First-principles data

## Br1 H1 Pb1 Se1 in C2/m, monoclinic, neutral interstitial H, periodic cell with 24 atoms
mBEEF results
net spin moment of the cell: 1 μB
largest spin moment on one atom: 0.284 μB

## Na1 P2 S6 Sc1 in Fdd2, orthorhombic, I-for-S substitution (site 2 of 3), 1 out of 24
PBEsol results
net spin moment of the cell: 1 μB
largest spin moment on one atom: 0.216 μB